{"compound": "cobalt nickel silicide (CoNi₂Si₆)", "space_group": "Immm, orthorhombic", "system": "+0.75% isotropic strain within the (001) plane", "method": "GGA-PBEsol", "volume [Å³/atom]": 13}
{"compound": "CdZnSi₂O₆", "space_group": "R3, rhombohedral", "method": "GGA-PBE", "volume [Å³/atom]": 11}
{"compound": "potassium zinc fluoride (KZnF₃)", "space_group": "Pm-3m, cubic", "system": "using the KCdF₃ cell parameters", "method": "MS2", "mean electron mass [m_e]": 0.43}
{"compound": "iron cobalt nickel boride (FeCoNi₂B₄)", "space_group": "Pm, monoclinic", "system": "under uniaxial strain of -2.4% in the [100] direction", "method": "GGA-PBE", "volume [Å³/atom]": 8}
{"compound": "yttrium scandium aluminum nitride (YScAl₂N₄)", "space_group": "Pmm2, orthorhombic", "system": "-2.25% isotropic strain within the (100) plane", "method": "PBE0", "calculated band gap [eV]": 2.6}
{"compound": "InGa₅As₃P₃", "space_group": "P3m1, trigonal", "method": "PET-OMat-S+D3(BJ) (machine-learned potential)", "bulk modulus [GPa]": 69}
{"compound": "GaVCSn", "space_group": "P3m1, trigonal", "method": "DFT-LDA", "net moment [μB/atom]": 0.1}
{"compound": "Sc₃C₂I", "space_group": "P-3m1, trigonal", "method": "GGA-PBE", "energy of formation [eV/atom]": -0.7}